Formula  System  Functional  Remark  Result
gas-phase oxidative addition of CH₄ to NiCl₂ to form NiH(CH₃)Cl₂  -  transition-state theory with Eckart tunneling on CCSD(T)//ωB97X-D3(BJ)  the same calculation in ωB97M-V missed its lab check on rates; needs a change of spin, so may be far slower; may be far slower at low pressure; a path in another spin may be far faster; its basis overbinds saddles with such heavy atoms, so the barrier is probably too low  log₁₀ k_∞ at 100 °C (triplet PES, k_∞ in cm³ molec⁻¹ s⁻¹) -45.4; log₁₀ k_∞ at 200 °C (triplet PES, k_∞ in cm³ molec⁻¹ s⁻¹) -37.8; log₁₀ k_∞ at 300 °C (triplet PES, k_∞ in cm³ molec⁻¹ s⁻¹) -32.9; log₁₀ k_∞ at 400 °C (triplet PES, k_∞ in cm³ molec⁻¹ s⁻¹) -29.4
the gas-phase ligand exchange ReF6 + SiH2Cl2 → ReClF5 + SiH2ClF  -  transition-state theory with Eckart tunneling on ωB97M-V//ωB97X-D3(BJ)  not checked against measurements; strong spin-orbit coupling is left out  log10(k_∞/cm³ molecule⁻¹ s⁻¹) at 100 °C -30.0; log10(k_∞/cm³ molecule⁻¹ s⁻¹) at 200 °C -26.8; log10(k_∞/cm³ molecule⁻¹ s⁻¹) at 300 °C -24.7; log10(k_∞/cm³ molecule⁻¹ s⁻¹) at 400 °C -23.3
gas-phase proton-transfer reaction TiF₂I₂ + HF → TiF₃I + HI  -  transition-state theory with Eckart tunneling on ωB97M-V//ωB97X-D3(BJ)  this method missed its lab check on rates  log10(k_∞/cm³ molecule⁻¹ s⁻¹) at 100 °C -16.7; log10(k_∞/cm³ molecule⁻¹ s⁻¹) at 200 °C -15.9; log10(k_∞/cm³ molecule⁻¹ s⁻¹) at 300 °C -15.4; log10(k_∞/cm³ molecule⁻¹ s⁻¹) at 400 °C -14.9
gas-phase proton-transfer reaction Ti(CH₃O)₂F₂ + CH₃OH → Ti(CH₃O)₃F + HF  -  transition-state theory with Eckart tunneling on PBE0-D3(BJ)//ωB97X-D3(BJ)  the same calculation in ωB97M-V missed its lab check on rates  log10(k_∞/cm³ molecule⁻¹ s⁻¹) at 100 °C -17.9; log10(k_∞/cm³ molecule⁻¹ s⁻¹) at 200 °C -17.3; log10(k_∞/cm³ molecule⁻¹ s⁻¹) at 300 °C -16.8; log10(k_∞/cm³ molecule⁻¹ s⁻¹) at 400 °C -16.5
gas-phase proton-transfer reaction PtF₆ + CH₃CH₂OH → Pt(CH₃CH₂O)F₅ + HF  -  transition-state theory with Eckart tunneling on ωB97M-V//ωB97X-D3(BJ)  this method missed its lab check on rates; in ωB97M-V at 300 °C it's limited by collisions, so only an upper bound; overstated, as the saddle lies below the reactants; strong spin-orbit coupling is left out  log10(k_∞/cm³ molecule⁻¹ s⁻¹) at 100 °C -9.5; log10(k_∞/cm³ molecule⁻¹ s⁻¹) at 200 °C -9.4; log10(k_∞/cm³ molecule⁻¹ s⁻¹) at 300 °C -9.4; log10(k_∞/cm³ molecule⁻¹ s⁻¹) at 400 °C -9.3
the gas-phase oxidative addition Ni(CO)3 + HF → NiHF(CO)3  -  transition-state theory with Eckart tunneling on PBE0-D3(BJ)//ωB97X-D3(BJ)  the same calculation in ωB97M-V missed its lab check on rates; may be far slower at low pressure  log10(k_∞/cm³ molecule⁻¹ s⁻¹) at 100 °C -35.4; log10(k_∞/cm³ molecule⁻¹ s⁻¹) at 200 °C -30.5; log10(k_∞/cm³ molecule⁻¹ s⁻¹) at 300 °C -27.3; log10(k_∞/cm³ molecule⁻¹ s⁻¹) at 400 °C -25.0
gas-phase ligand-exchange reaction Ti(CH₃)Cl₃ + SiH₂Cl₂ → TiHCl₃ + SiHCl₂CH₃  -  transition-state theory with Eckart tunneling on PBE0-D3(BJ)//ωB97X-D3(BJ)  not checked against measurements  log10(k_∞/cm³ molecule⁻¹ s⁻¹) at 100 °C -29.0; log10(k_∞/cm³ molecule⁻¹ s⁻¹) at 200 °C -26.2; log10(k_∞/cm³ molecule⁻¹ s⁻¹) at 300 °C -24.4; log10(k_∞/cm³ molecule⁻¹ s⁻¹) at 400 °C -23.1
the gas-phase ligand exchange Cu(acac)2 + SiH2I2 → Cu(acac)I + SiH2IOC(CH3)(CHC(CH3)(O))  acac: acetylacetonate  transition-state theory with Eckart tunneling on ωB97M-V//ωB97X-D3(BJ)  not checked against measurements; part of the path wasn't followed, so the barrier may be higher  log10(k_∞/cm³ molecule⁻¹ s⁻¹) at 100 °C -20.2; log10(k_∞/cm³ molecule⁻¹ s⁻¹) at 200 °C -19.3; log10(k_∞/cm³ molecule⁻¹ s⁻¹) at 300 °C -18.8; log10(k_∞/cm³ molecule⁻¹ s⁻¹) at 400 °C -18.3